transition state of the gas-phase protolysis Ir(MeCp)(cod) + HCOOH → Ir(HCOO)(cod) + MeCpH, singlet path; MeCpH: 1-methylcyclopentadiene, cod: 1,5-cyclooctadiene by ωB97X-D3(BJ) => H-C distance (forming bond) 1.40 Å, H-C Mayer bond order (forming bond) 0.45
GaAs (F-43m) with B on 6.25% of the Ga sites (1.4×10²¹ cm⁻³), periodic array of neutral dopants, at the undoped r2SCAN lattice, no spin-orbit coupling by DFT-r2SCAN (remark: not checked against measurements) => shift of the valence band edge on doping (aligned at the host's cores) -0.004 eV, spectral weight kept by the valence band edge 96 %, share of the valence band edge on B 0.9 %, shift of the conduction band edge on doping (aligned at the host's cores) -0.154 eV, spectral weight kept by the conduction band edge 96 %, share of the conduction band edge on B 4.2 %